Computed values

- SrCuSF (P4/nmm): an optimally tuned hybrid (PBE-based) tuned percentage of short-range HF exchange 24.9 %, Wannier spread Ω of the orbital used for tuning 2.20 Å²
- CsAlO2 (Fd-3m): an optimally tuned hybrid (PBE-based) tuned percentage of short-range HF exchange 32.4 %, Wannier spread Ω of the orbital used for tuning 2.12 Å²